DFT results

The reaction O-H* + SiMe3(NC4H8) → O-SiMe3* + pyrrolidine (first ligand exchange) on amorphous SiO2 with 4.1 OH per nm² (1.45 nm² cell) was studied in RPBE//r2SCAN+rVV10 (remark: not checked against measurements; one patch of a glass that a learned potential made), where its adsorption energy before reaction (negative if bound) equals -0.14 eV, its reaction energy (from the separated reactants to the separated products) equals -0.58 eV, its reaction energy (from the separated reactants to the adsorbed products, before desorption) equals -0.80 eV and its desorption energy of the gaseous product equals 0.22 eV.

Within HSE06-D3(BJ)//r2SCAN+rVV10, the etch step *Al + *OH + HBr(g) → *Al-Br + H2O(g) (HBr turning OH into H2O; once the site has reacted with 1 HBr) on pristine α-Al₂O₃(0001) (1.37 nm² cell) (remark: not checked against measurements) is found to have an adsorption energy before reaction (negative if bound) of -1.02 eV, a reaction energy (from the separated reactants to the separated products) of 0.53 eV, a reaction energy (from the separated reactants to the adsorbed products, before desorption) of -0.97 eV and a desorption energy of the gaseous product of 1.51 eV.